glassy ZTO (Sn:Zn = 69:31) by r2SCAN+rVV10 (remark: a learned potential made the glass; this method failed its lab check; its conductivities tend to be low) => Allen-Feldman thermal conductivity at 300 K 0.803 W/(m K), thermal diffusivity at 300 K 0.321 mm²/s
glassy ITZO (Zn:In:Sn = 43:33:24) by r2SCAN+rVV10 (remark: a learned potential made the glass; this method failed its lab check; its conductivities tend to be low) => Allen-Feldman thermal conductivity at 300 K 0.781 W/(m K), thermal diffusivity at 300 K 0.304 mm²/s